First-principles data

Formula, Space group, System, Functional, Remark, Result
Cu4 Hf3 Si2, "P-62m, no. 189", "neutral Cu vacancy defect (9-fold site), relative to the pure elements, supercell of 27 atoms", hybrid DFT (HSE06), doubtful: it includes the strain energy of another functional's geometry, formation energy 0.91 eV
Al8 Mo2 Nb1, -, "film, in (100) orientation,, film thickness ~14 Å, plane indexed on the ordered lattice, Ti replacing the outermost Al atoms", hybrid DFT (HSE06), -, work function 3.67 eV
Mo2 Pt2 Ta1 Ti3, "I4mm, no. 107", -, HSEsol, -, density of states within about 0.4 eV of the Fermi level 0.447 states/eV per atom; energy of mixing from Ti2MoPt and Ta2MoPt in the P4/mmm structure -24.19 meV/atom
defect chalcopyrite ZnGa2Se4, "I-4, no. 82", "Ag at the Zn position, 1/5 substitution", r2SCAN+D4+SOC, doubtful: it includes the strain energy of another functional's geometry, substitution energy 2.16 eV
Al5 As1 P3 Sb1, "Cm, no. 8", -, DFT (LDA), -, calculated band gap 0.61 eV
In1 N2 Sc1, "P-4m2, no. 115", -, DFT (r2SCAN), -, lattice constant a 3.507 Å; lattice constant c 4.869 Å
O5 P1 Ta1, "P4/nmm, no. 129", -, HSE06+BSE, -, binding energy of the lowest direct exciton 1.485 eV; energy of the lowest bright exciton 4.983 eV; refractive index at 589 nm with excitons 1.989
Au7 Pd5, -, "film, in (100) orientation,, ~13 Å slab cut parallel to {10-12} of the hexagonal parent structure, with Ni occupying the outermost Au sites", hybrid DFT (HSE06), -, work function 4.87 eV
Cu1 Ir3, "C2/m, no. 12", "neutral C in an interstitial position, supercell of 36 atoms", DFT (r2SCAN), -, largest shift of a host atom 0.112 Å
Pb4Sn4Se3Te5, Cm, "Tl substituting for Pb (site 2 of 3), 12.5% Tl", hybrid DFT (HSE06), -, calculated gap between filled and empty levels 0.000 eV
Al8 Ni3, "C2/m, no. 12", "Au at the Ni position (next to 12 Al), 1/9 substitution", OFR2, doubtful: it includes the strain energy of another functional's geometry, substitution energy 0.75 eV
As5 I1 Te7, "P1, no. 1", "neutral As vacancy defect (site 4 of 5), supercell of 26 atoms", rev-vdW-DF2, -, calculated widest gap near the Fermi level 0.279 eV; calculated gap between filled and empty levels 0.000 eV
Al1 Ge2 Pd7, "I4/mmm, no. 139", "neutral Pd vacancy defect (11-fold site), relative to the pure elements, supercell of 30 atoms", DFT (PBEsol), -, formation energy 1.49 eV
(110) Co2 Cu1 Ti3 surface, "P4/mmm, no. 123", 6.3 Å thick layer, DFT (PBEsol), -, net magnetic moment 0.00 μB per atom
CaLaPt4Sn2, P-6m2, "In substituting for Sn, 1 in 8", optB86b-vdW, doubtful: it includes the strain energy of another functional's geometry, substitution energy 0.22 eV
B1 PbSe, -, "Ca at the Pb position, 1/16 substitution", DFT (r2SCAN), -, substitution energy -3.16 eV
(100) Co2 Ir1 Rh1 surface, "I-4m2, no. 119", 3.6 Å thick layer, PBEsol+DMFT, -, largest lasting moment of a d shell in the paramagnet 1.667 μB; largest instantaneous moment of a d shell 1.926 μB
(11-20) Ba1 Sb2 Th1 surface, "R-3m, no. 166", 6.9 Å thick layer, DFT (r2SCAN), -, surface energy 0.92 J/m²
(10-10) V2 W1 surface, "P-3m1, no. 164", 14.7 Å thick layer, v2-sregTM, -, density of states within about 0.2 eV of the Fermi level 1.282 states/eV per atom
Au4In, I4/m, "(100) surface, 13.2 Å film", DFT (PBEsol), -, work function 4.77 eV
Au2 La2 Ni3 Pd2, "Fmm2, no. 42", -, DFT (LDA), doubtful: it includes the strain energy of another functional's geometry, formation energy -0.51 eV per atom
TiMo2TaS8, P-6m2, -, MS1, -, density of states within about 0.4 eV of the Fermi level 0.278 states/eV per atom
C3 Ge3 Pb3 Sn1, "R3m, no. 160", -, r2SCAN+rVV10, -, density 8.363 g/cm³; mean distance to the nearest neighbour 2.316 Å; lattice constant a 3.120 Å; lattice constant c 70.26 Å; mean distance from C to its nearest neighbour 1.995 Å; mean distance from Pb to its nearest neighbour 2.327 Å
(11-20) Al3 As3 In1 P1 surface, "R3m, no. 160", 8.1 Å thick layer, DFT (PBEsol), -, electron affinity 4.24 eV